Formula, Symmetry, System, Functional, Remark, Surface formation energy [J m-2]
SrCaTiO4(100) surface, "Pbcm, #57", -, r2SCAN, -, 0.8
Nb4PtZn2(110) surface, "Cmmm, #65", -, r2SCAN, -, 2.2
Mg3Zr2Bi3, P63/mcm, (10-10) surface, r²SCAN+rVV10, -, 0.5
TiMnAl(010) surface, "Imma, #74", -, r2SCAN, -, 1.8
NiCu17P9(100) surface, "I-4m2, #119", spin-restricted, r2SCAN, -, 1.0
MgIr2Al, P4/mmm, (102) surface, r2SCAN, -, 2.3
SbSeCl(0001) surface, "P321, #150", -, r²SCAN+D4, -, 0.1
Zn15GeTe16(411) surface, "I-43m, #217", -, r²SCAN+rVV10, may be polar, 0.7
RhPdBi2(02-21) surface, "P-3m1, #164", -, r²SCAN+rVV10, -, 1.0
Sc5Zr2Ta3Os10(01-12) surface, "R3m, #160", -, r2SCAN, -, 2.9
ordered Hg0.5Cd0.5Se0.5S0.5(10-14) surface, "R3m, #160", -, r²SCAN+rVV10, -, 0.5
TiTa6WP8(111) surface, "Cmm2, #35", -, r2SCAN, -, 2.3